Simulation summary

Crystal  Space group  System  Theory  Remark  Result
mercury selenide HgSe  P3$_{2}$21  Se-site P, 1 in 12  PBE  -  a-axis length 4.499 Å; average distance from the dopant site to its 2 nearest neighbors 2.443 Å; per-atom volume change ΔV/V$_{0}$ -5.304 %
ordered WS$_{1.5}$Se$_{0.5}$  Cm  two-dimensional (2D) nanosheet, 1 layer  LDA  doubtful  valence band maximum below the vacuum level 5.6 eV
intermetallic Th$_{2}$Al  I4/mcm  (101)-oriented surface, 9.0 Å film  r2SCAN+SOC  doubtful: it includes the strain energy of another functional's geometry  surface formation energy 1.3 J/m²
nitratine (NaNO$_{3}$)  -  Na-site Mg, 1 in 8  PET-MAD-S 1.6 (machine-learned potential)  -  substitutional energy -1.3 eV